DFT results

Hf2Rh3Zr3(100) surface (space group Immm, no. 71), 8.5 Å slab
functional: HSEsol
density of states within about 0.2 eV of the Fermi level: 0.487 states/eV per atom

CaCu6Y2(10-10) surface (space group P6/mmm, no. 191), 18.8 Å slab
functional: AM05
remark: doubtful
density of states within about 0.2 eV of the Fermi level: 0.610 states/eV per atom